## Al(CH3CH(CH2)CH3)2(CH2CHCH2) adsorbed on Al/Co-terminated CoAl(110)
rev-vdW-DF2 results
remark: a bond is so stretched that an adsorbate may be little more than its pieces; the program warned about an electronic state; some starts fell apart, so it may be short-lived
smallest bond length between Al of the adsorbate and Co of the surface: 2.41 angstrom
shortest Al-Al bond length at the adsorbate/surface interface: 2.80 angstrom
smallest bond length between C of the adsorbate and Co of the surface: 2.06 angstrom
r_max(Al–C), adsorbate-internal bonds: 2.06 angstrom
longest C-C bond length in the adsorbate: 1.53 angstrom
d(C–H) in the adsorbate: 1.15 angstrom